Calculated properties

At the DFT-r2SCAN level, Rh₅Cu [No. 123] shows a ρλ along the worst axis of 6.08 ×10⁻¹⁶ Ω m².
According to DFT-r2SCAN, BaPd5 [P6/mmm] has a ρλ along the worst axis of 14.9 ×10⁻¹⁶ Ω m².
According to DFT-r2SCAN, RuRh [No. 187] has a ρλ along the worst axis of 5.24 ×10⁻¹⁶ Ω m².
According to DFT-r2SCAN, LaRh₂Bi [No. 62] has a ρλ along the worst axis of 27.4 ×10⁻¹⁶ Ω m².
According to DFT-r2SCAN, Y₃Co₇Cu₂ [No. 166] has a ρλ along the worst axis of 20.5 ×10⁻¹⁶ Ω m² and a transport spin polarisation of 49 %.
At the DFT-r2SCAN level, BaAu3Si [R3m] shows a ρλ along the worst axis of 20.0 ×10⁻¹⁶ Ω m².
According to DFT-r2SCAN, HfZrFe [C2/m] has a ρλ along the worst axis of 34.6 ×10⁻¹⁶ Ω m².
At the DFT-r2SCAN level, LaRh₂Bi₃ [No. 26] shows a ρλ along the worst axis of 28.4 ×10⁻¹⁶ Ω m².
At the DFT-r2SCAN level, Sr₄GeSi₃ [No. 25] shows a ρλ along the worst axis of 97.7 ×10⁻¹⁶ Ω m².
According to DFT-r2SCAN, Nd2Co15Ga2 [R-3m] has a ρλ along the worst axis of 19.0 ×10⁻¹⁶ Ω m² and a transport spin polarisation of 58 %.
At the r²SCAN+rVV10 level, La₈P₃SeS₄ [No. 166] shows a ρλ along the worst axis of 21.2 ×10⁻¹⁶ Ω m².
At the DFT-r2SCAN level, MnRu₂ [No. 63] shows a ρλ along the worst axis of 16.1 ×10⁻¹⁶ Ω m².